DFT (r2SCAN) run on La2Cu5Al5 in Pmmm finished: first-neighbor distance r(Cu–Cu) = 2.56 Å, shortest Cu–Al bond length = 2.57 Å, shortest La–Cu bond length = 3.08 Å
DFT (r2SCAN) run on Y3Co2Ga4 in C2/m finished: formation energy per atom = -0.56 eV/atom